Computed values

formula  case  method  remark  result
gas-phase ligand exchange between InCl₃ and SiH₂I₂ to form InCl₂I and SiH₂ClI  -  ωB97X-D3(BJ)  -  reaction entropy ΔS_r (298 K, 1 bar) 13.0 J/(mol K); ΔZPE_rxn 0.9 kJ mol⁻¹
gas-phase ligand exchange between Sn(CH₃)₄ and GeH₄ to form SnH(CH₃)₃ and GeH₃CH₃  -  ωB97X-D3(BJ)  -  reaction entropy ΔS_r (298 K, 1 bar) 20.3 J/(mol K); ΔZPE_rxn 2.5 kJ mol⁻¹
Ir(NH₂)F₅ + NH₃ → Ir(NH₂)₂F₄ + HF (gas-phase protonolysis)  -  ωB97X-D3(BJ)  -  reaction entropy ΔS_r (298 K, 1 bar) -12.4 J/(mol K); ΔZPE_rxn -5.6 kJ mol⁻¹
gas-phase ligand exchange between SnHCl₃ and AlH₃ to form SnH₂Cl₂ and AlH₂Cl  -  ωB97X-D3(BJ)  -  reaction entropy ΔS_r (298 K, 1 bar) 16.3 J/(mol K); ΔZPE_rxn 4.6 kJ mol⁻¹
gas-phase ligand exchange between HfF₄ and SiH₂I₂ to form HfF₃I and SiH₂FI  -  ωB97X-D3(BJ)  -  reaction entropy ΔS_r (298 K, 1 bar) 16.2 J/(mol K); ΔZPE_rxn 1.9 kJ mol⁻¹
WCl₆ + CH₃CH₂OH → W(CH₃CH₂O)Cl₅ + HCl (gas-phase protonolysis)  -  ωB97X-D3(BJ)  -  reaction entropy ΔS_r (298 K, 1 bar) -6.1 J/(mol K); ΔZPE_rxn -9.4 kJ mol⁻¹
the gas-phase oxidative addition Rh(hfac)(CO)2 + HCl → RhH(hfac)Cl(CO)2  hfac: hexafluoroacetylacetonate  ωB97X-D3(BJ)  -  reaction entropy ΔS_r (298 K, 1 bar) -143.5 J/(mol K); ΔZPE_rxn 9.7 kJ mol⁻¹
gas-phase CH₃OH activation by Ir(CH₂CHCH₂)(CO)₃ through oxidative addition to yield IrH(CH₂CHCH₂)(CH₃O)(CO)₃  -  ωB97X-D3(BJ)  -  reaction entropy ΔS_r (298 K, 1 bar) -156.4 J/(mol K); ΔZPE_rxn -1.3 kJ mol⁻¹
gas-phase ligand exchange between RuCl₄ and SiH₂I₂ to form RuCl₃I and SiH₂ClI  -  ωB97X-D3(BJ)  a ground state's spin is unsure  reaction entropy ΔS_r (298 K, 1 bar) 13.5 J/(mol K); ΔZPE_rxn 0.9 kJ mol⁻¹
WOF₃I + HI → WOF₂I₂ + HF (gas-phase protonolysis)  -  ωB97X-D3(BJ)  -  reaction entropy ΔS_r (298 K, 1 bar) -11.2 J/(mol K); ΔZPE_rxn 5.7 kJ mol⁻¹
gas-phase reaction MgCp(OtBu) → MgCp + OtBu  -  PBE0-D3(BJ)  not checked against measurements  ΔrS(298 K, 1 bar) 149 J/(mol K)
gas-phase ligand exchange between WBr₅ and AlI₃ to form WBr₄I and AlBrI₂  -  ωB97X-D3(BJ)  -  reaction entropy ΔS_r (298 K, 1 bar) 10.7 J/(mol K); ΔZPE_rxn -0.3 kJ mol⁻¹